Pd4Se [P-421c], at 300 K | r²SCAN (remark: metallic, and in good metals electrons carry most of the heat; the lattice part leaves out scattering by electrons, so may be too high) | electronic part of the thermal conductivity at 300 K derived from the electrical resistivity via the W–F law 14 W/m-K | κ_L 1.5 W/m-K | lattice thermal conductivity κ_l in the absence of isotopic disorder 1.5 W/m-K | lattice thermal conductivity of a polycrystal with 100 nm grains 1.3 W/m-K | phononic thermal diffusivity 0.60 mm²/s | volumetric heat capacity at constant volume 2.52 MJ/(m³ K) | specific-heat-weighted anharmonic phonon linewidth in percent of frequency 4.4
NaCl-type CeO | r²SCAN | first-neighbor distance r(Ce–O) 2.51 Å
C16H14CdN6S4 [P-1], conduction electrons | r2SCAN + SOC (remark: The electrons are so heavy that they may hop rather than move in bands, which the calculation assumes) | thermoelectric power at 600 K and a carrier density of 1e+18 cm⁻³ -713 uV/K | thermoelectric power at 600 K and a carrier density of 1e+19 cm⁻³ -514 uV/K | thermoelectric power at 600 K and a carrier density of 1e+20 cm⁻³ -314 uV/K | thermoelectric power at 600 K and a carrier density of 1e+21 cm⁻³ -96 uV/K
CmHCl2 [R3m], at 600 K | r2SCAN+rVV10 | median v_g (heat carriers, highest-κ direction) 2.0 km s⁻¹ | median phonon lifetime (heat-carrying modes, κ_max direction) 6.4 ps
SiO2 [P21/c] | r²SCAN | first-neighbor distance r(Si–O) 1.61 Å
Ca2BaSb2 [P-3m1] | r2SCAN+rVV10 | 1D u_rms(Ba) at 0 K 0.043 Å | 1D u_rms(Ca) at 0 K 0.055 Å | 1D u_rms(Sb) at 0 K 0.042 Å
HfCuYS4 [Imma], conduction electrons | r2SCAN + SOC (remark: The undoped crystal's own electrons and holes change the coefficient by 10 μV/K or more up to 10¹⁹ per cm³ at 600 K and up to 10¹⁹ at 900 K, and the second set's often at heavier doping and lower temperature too. Those values hang on the gap, and on giving electrons and holes the same relaxation time. r2SCAN usually makes a gap too narrow. HSE06 gives these bands a gap of 0.99 eV) | thermoelectric power at 600 K and a carrier density of 1e+18 cm⁻³ -168 uV/K | thermoelectric power at 600 K and a carrier density of 1e+19 cm⁻³ -215 uV/K | thermoelectric power at 600 K and a carrier density of 1e+20 cm⁻³ -92 uV/K
AgLa2P2O [C2/m] | HSE06 + SOC | thermoelectric power of the undoped crystal at 300 K with density-of-states scattering -195 uV/K | thermoelectric power of the undoped crystal at 600 K with density-of-states scattering 4 uV/K | thermoelectric power of the undoped crystal at 900 K with density-of-states scattering 45 uV/K
Ti8AlC4 [I4/m] | r²SCAN | Tc with μ* = 0.10 0.62 K | Tc with μ* = 0.16 0.00 K
LiH2PO2 [C2/m], conduction electrons | r2SCAN + SOC | thermoelectric power at 600 K and a carrier density of 1e+18 cm⁻³ -678 uV/K | thermoelectric power at 600 K and a carrier density of 1e+19 cm⁻³ -480 uV/K | thermoelectric power at 600 K and a carrier density of 1e+20 cm⁻³ -285 uV/K | thermoelectric power at 600 K and a carrier density of 1e+21 cm⁻³ -115 uV/K
CoPSe [P21/c] | r2SCAN + SOC (remark: The undoped crystal's own electrons and holes change the coefficient by 10 μV/K or more up to 10¹⁹ per cm³ at 600 K and up to 10²⁰ at 900 K, and the second set's often at heavier doping and lower temperature too. Those values hang on the gap, and on giving electrons and holes the same relaxation time. r2SCAN usually makes a gap too narrow. HSE06 gives these bands a gap of 0.92 eV) | intrinsic thermopower along the most conductive direction at 300 K 279 uV/K | intrinsic thermopower along the most conductive direction at 600 K 144 uV/K | intrinsic thermopower along the most conductive direction at 900 K 93 uV/K | Seebeck coefficient S of the undoped material at 300 K along the axis of second-highest conductivity 386 uV/K | Seebeck coefficient S of the undoped material at 600 K along the axis of second-highest conductivity 219 uV/K | Seebeck coefficient S of the undoped material at 900 K along the axis of second-highest conductivity 161 uV/K
Ni12YB6 [R-3m] | r²SCAN | a-axis resistivity at 300 K 27 μΩ·cm | resistivity ρ_c at T = 300 K 21 μΩ·cm